First-principles data

compound, symmetry, system, functional, remark, result
AlTe, P63/mmc, -, r²SCAN+D3(BJ), -, calculated VBM–CBM gap 0.0 eV
LiGaSeS, I212121, -, rev-vdW-DF2, -, calculated minimum direct band gap 2.302 eV
K2ThBr6, P-31m, -, rVV10, -, single-crystal elastic constant C44 2.60 GPa; highest Γ-point phonon frequency of the simulation cell 169.6 cm-1; Poisson's ratio νH in the Hill approximation 0.340
TiPdP, No. 189, in the unit cell of ScPdP, DFT (r2SCAN), -, DOS within ~0.2 eV of EF 0.904 states/eV per atom
Cs2MoOI5, I4mm, -, DFT-PBEsol, not the ground state, hole eff. mass (directional harmonic avg.) 2.078 m0; highest spin magnetic moment among all atomic sites 0.418 μ_B
ordered LaSb₀.₅As₀.₅, No. 123, -, DFT (LDA), -, mixing energy relative to LaSb and LaAs in the Fm3̄m structure 46.39 meV per atom
La₂C₂N₄IBr, No. 6, -, AM05, -, formation enthalpy -1.2 eV per atom
TaAl₂, No. 191, -, rSCAN, -, average volume per atom 16 Å³/atom